Calculated properties

Compound  Space group  Method  Remark  Formation energy from the elements [eV/atom]  measured
Zr2WNb2C5  R-3m  HSE06  -  -0.67  -
trigonal Eu₂H₃Cl  P-3m1, #164  PBEsol  -  -1.14  -
SrTiF6  Fm-3m  LDA  doubtful: it includes the strain energy of another functional's geometry  -3.93  -
RbIn3I4  Cmmm  rSCAN  doubtful: it includes the strain energy of another functional's geometry  -0.91  -
tetragonal K₂InH₅  P4/mmm, #123  PBEsol  -  -0.07  -
tetragonal Ba₂BiO₃F  P4/nmm, #129  r²SCAN  -  -2.55  -
trigonal Ga₃AlPAs₃  P3m1, #156  r²SCAN  -  -0.50  -
Zr8C4S  P-4m2  SevenNet-l3i5 (machine-learned potential)  -  -0.79  -
In5AlSb6  Pm  HSE06  -  -0.23  -
monoclinic IrAu₅  C2/m, #12  r²SCAN  -  0.20  -
tetragonal BaAgGa₆  P4/mmm, #123  PET-OMat-S (machine-learned potential)  -  -0.28  -
tetragonal Ru₂PtGa₃  P4/mmm, #123  MS-PBEl  -  -0.47  -
Heusler-type Mn₃Si  -  SevenNet-l3i5 (machine-learned potential)  -  -0.36  formation enthalpy -137 kJ/mol (298 K)
orthorhombic Ta₂Ag  Fmmm, #69  RPA@r2SCAN  -  0.16  -
hexagonal ScPdGa  P-62m, #189  PBEsol  -  -0.90  -
Cd4ZnSeTe4  I-4m2  vdW-DF2  -  -0.49  -
monoclinic CsAlS₂  C2/c, #15  SCAN  -  -1.60  -
trigonal Li₂SrO₂  P-3m1, #164  PBEsol  -  -2.21  -
tetragonal AuCu₂S₂  I4/mmm, #139  vdW-DF  -  -0.16  -
hexagonal Ti₅Mo  P6/mmm, #191  RPA@r2SCAN  -  0.08  -
monoclinic SrCd₂Br₆  C2/m, #12  HSE06  -  -1.44  -
tetragonal CrMnPt₆  P4/mmm, #123  PBEsol  -  -0.28  -
InAl3Se4  P63mc  PBEsol+D3  doubtful: it includes the strain energy of another functional's geometry  -0.63  -
tetragonal PuSi₃  P4/mmm, #123  MACE-MPA-0 (machine-learned potential)  -  -0.40  -